Computed values

cubic magnesium oxide (MgO) [Fm-3m], N_O, charge state -1, free-carrier scattering neglected, defect concentration 1 × 10²⁰ cm⁻³, T = 300 K, RTA
functional: r2SCAN + T-matrix and Boltzmann transport
remark: this method missed its lab check on dopants that give free carriers; the defect's scattering is probably a little low
phonon frequency f_50 at 50% of the accumulated κph: 6.3 THz
phonon mean free path (MFP) at which cumulative κ reaches 50% of the total: 42 nm

BN [F-43m], Cl on N's site, charge +1, 1 unpaired electron, no free-carrier scattering, 1e20 defects/cm³, 300 K, relaxation-time approximation
functional: PBEsol (partly with r2SCAN force constants) + T-matrix and Boltzmann transport
remark: the same calculation in r2SCAN missed its lab check on dopants that give free carriers; the defect's scattering is probably a little low; leaves out scattering by the defect's spin or reorientation; rough, as a distortion around the defect is nearly unstable; rough, as it relaxed to another structure than r2SCAN's; that move may be an artifact of one k-point
phonon frequency f_50 at 50% of the accumulated κph: 8.8 THz
phonon mean free path (MFP) at which cumulative κ reaches 50% of the total: 130 nm

monoclinic gallium oxide, Ti_Ga, octahedral Ga site, +1 charge state, phonon-carrier scattering neglected, defect concentration 1×10²⁰ cm⁻³, 300 K, RTA
functional: HSE06 (partly with r2SCAN force constants) + T-matrix and Boltzmann transport
remark: the same calculation in r2SCAN missed its lab check on dopants that give free carriers; the defect's scattering is probably a little low; the change in the bonds probably reaches beyond the atoms calculated
phonon frequency f_50 at 50% of the accumulated κph: 2.2 THz
phonon mean free path (MFP) at which cumulative κ reaches 50% of the total: 76 nm

cubic aluminum antimonide (AlSb) [F-43m], Te_Sb, charge state +1, free-carrier scattering neglected, defect concentration 1 × 10²⁰ cm⁻³, T = 300 K, RTA
functional: PBEsol (partly with r2SCAN force constants) + T-matrix and Boltzmann transport
remark: the same calculation in r2SCAN missed its lab check on dopants that give free carriers; the defect's scattering is probably a little low
phonon frequency f_50 at 50% of the accumulated κph: 1.2 THz
phonon mean free path (MFP) at which cumulative κ reaches 50% of the total: 460 nm

zincblende indium phosphide, Ca_In, charge state -1, free-carrier scattering neglected, defect concentration 1 × 10²⁰ cm⁻³, T = 300 K, RTA
functional: r2SCAN + T-matrix and Boltzmann transport
remark: this method missed its lab check on dopants that give free carriers; the defect's scattering is probably a little low
phonon frequency f_50 at 50% of the accumulated κph: 1.1 THz
phonon mean free path (MFP) at which cumulative κ reaches 50% of the total: 270 nm

4H-silicon carbide, Mg_Si, 4H structure, k site of the Si sublattice, defect charge -2, 1e20 defects per cm³, BTE-RTA at 300 K, phonon-carrier scattering excluded
functional: HSE06 (partly with r2SCAN force constants) + T-matrix and Boltzmann transport
remark: the same calculation in r2SCAN missed its lab check on dopants that give free carriers; the defect's scattering is probably a little low
phonon frequency f_50 at 50% of the accumulated κph: 3.9 THz
phonon mean free path (MFP) at which cumulative κ reaches 50% of the total: 1100 nm

monoclinic ZrO2 [P21/c], H on O's site, threefold O site, charge +1, no free-carrier scattering, 1e20 defects/cm³, 300 K, relaxation-time approximation
functional: PBEsol (partly with r2SCAN force constants) + T-matrix and Boltzmann transport
remark: the same calculation in r2SCAN missed its lab check on dopants that give free carriers; the defect's scattering is probably a little low; the host's anharmonic force constants fit less well than usual
phonon frequency f_50 at 50% of the accumulated κph: 2.8 THz
phonon mean free path (MFP) at which cumulative κ reaches 50% of the total: 27 nm

B4 zinc oxide, Sb_Zn, charge state +1, free-carrier scattering neglected, defect concentration 1 × 10²⁰ cm⁻³, T = 300 K, RTA
functional: HSE06 (partly with r2SCAN force constants) + T-matrix and Boltzmann transport
remark: the same calculation in r2SCAN missed its lab check on dopants that give free carriers; the defect's scattering is probably a little low
phonon frequency f_50 at 50% of the accumulated κph: 2.9 THz
phonon mean free path (MFP) at which cumulative κ reaches 50% of the total: 28 nm

zincblende aluminum arsenide, P_Al, charge state +2, free-carrier scattering neglected, defect concentration 1 × 10²⁰ cm⁻³, T = 300 K, RTA
functional: HSE06 (partly with r2SCAN force constants) + T-matrix and Boltzmann transport
remark: the same calculation in r2SCAN missed its lab check on dopants that give free carriers; the defect's scattering is probably a little low
phonon frequency f_50 at 50% of the accumulated κph: 1.9 THz
phonon mean free path (MFP) at which cumulative κ reaches 50% of the total: 390 nm

alpha-alumina [R-3c], N_O, charge state +5, off-site N (interstitial–vacancy-like), free-carrier scattering neglected, defect concentration 1×10²⁰ cm⁻³, 300 K, RTA
functional: PBEsol (partly with r2SCAN force constants) + T-matrix and Boltzmann transport
remark: the same calculation in r2SCAN missed its lab check on dopants that give free carriers; the defect's scattering is probably a little low
phonon frequency f_50 at 50% of the accumulated κph: 3.5 THz
phonon mean free path (MFP) at which cumulative κ reaches 50% of the total: 70 nm

monoclinic hafnium oxide [P21/c], H_O, threefold-coordinated O site, +1 charge state, free-carrier scattering neglected, defect concentration 1×10²⁰ cm⁻³, T = 300 K, RTA
functional: HSE06 (partly with r2SCAN force constants) + T-matrix and Boltzmann transport
remark: the same calculation in r2SCAN missed its lab check on dopants that give free carriers; the defect's scattering is probably a little low; the host's anharmonic force constants fit less well than usual
phonon frequency f_50 at 50% of the accumulated κph: 2.2 THz
phonon mean free path (MFP) at which cumulative κ reaches 50% of the total: 40 nm

diamond cubic Si [Fd-3m], Au on Si's site, charge +1, no free-carrier scattering, 1e20 defects/cm³, 300 K, relaxation-time approximation
functional: PBEsol (partly with r2SCAN force constants) + T-matrix and Boltzmann transport
remark: the same calculation in r2SCAN missed its lab check on dopants that give free carriers; rough, as its electronic state depends on the k-points; the force constants are rough; sensitive to a small gap between the defect's levels
phonon frequency f_50 at 50% of the accumulated κph: 4.3 THz
phonon mean free path (MFP) at which cumulative κ reaches 50% of the total: 25 nm

cubic BAs [F-43m], Zr on B's site, charge +1, Zr relaxed off the site, no free-carrier scattering, 1e20 defects/cm³, 300 K, relaxation-time approximation
functional: r2SCAN + T-matrix and Boltzmann transport
remark: this method missed its lab check on dopants that give free carriers
phonon frequency f_50 at 50% of the accumulated κph: 1.7 THz
phonon mean free path (MFP) at which cumulative κ reaches 50% of the total: 960 nm

w-aluminum nitride, Re_Al, neutral defects, 1 × 10²⁰ cm⁻³, 300 K, RTA
functional: PBEsol (partly with r2SCAN force constants) + T-matrix and Boltzmann transport
remark: the same calculation in r2SCAN missed its lab check
phonon frequency f_50 at 50% of the accumulated κph: 6.9 THz
phonon mean free path (MFP) at which cumulative κ reaches 50% of the total: 38 nm

rutile germanium dioxide [P42/mnm], F_O, charge state +1, free-carrier scattering neglected, defect concentration 1 × 10²⁰ cm⁻³, T = 300 K, RTA
functional: HSE06 (partly with r2SCAN force constants) + T-matrix and Boltzmann transport
remark: the same calculation in r2SCAN missed its lab check on dopants that give free carriers; the defect's scattering is probably a little low
phonon frequency f_50 at 50% of the accumulated κph: 3.9 THz
phonon mean free path (MFP) at which cumulative κ reaches 50% of the total: 71 nm

cubic diamond (carbon), La_C, charge state -1, free-carrier scattering neglected, defect concentration 1 × 10²⁰ cm⁻³, T = 300 K, RTA
functional: HSE06 (partly with r2SCAN force constants) + T-matrix and Boltzmann transport
remark: the same calculation in r2SCAN missed its lab check on dopants that give free carriers; from a small supercell, whose images affect the defect strongly
phonon frequency f_50 at 50% of the accumulated κph: 12 THz
phonon mean free path (MFP) at which cumulative κ reaches 50% of the total: 150 nm